We ran r2SCAN+SOC on rhombohedral MgMnSc2O6 in R-3 and found that its Mn orbital moment for magnetization along the c axis is -0.014 μ_B and its Mn orbital magnetic moment (spin quantization axis along a) is -0.014 μ_B.
When rhombohedral Ta2CrCo3 in R-3m is calculated with r2SCAN+SOC, the Ta orbital magnetic moment (spin quantization axis along a) is -0.023 μ_B.